First-principles data

Formula, Space group, Functional, Drude plasma frequency [eV], √⟨v_F²⟩ [×10⁵ m/s], λ × ρ0 [×10⁻¹⁶ Ω m²], Lowest plasma frequency ωp [eV], Maximum plasma frequency [eV], ρλ along the most favorable axis [×10⁻¹⁶ Ω m²]
TaV3Mn4, Pmmm, r2SCAN, 4.55, 4.33, 11.2, 4.23, 4.81, 10.5
ScNiPtGa, P-3m1, r2SCAN, 4.39, 4.47, 12.6, 3.33, 4.84, 10.6
Sr2IrCuN, P4/mmm, r2SCAN, 4.71, 7.00, 16.3, 3.23, 6.76, 8.77
RhCu5Au6, Immm, r2SCAN, 5.57, 6.50, 11.3, 5.39, 5.90, 10.7